Computed values

Crystal, Space group, System, Method, Lowest optical phonon frequency at Γ (imaginary shown as negative) [1/cm]
tetragonal La4PbRh4Si3, I4mm, in the Y4Rh4PbSi3 lattice, DFT-PBEsol, 73.13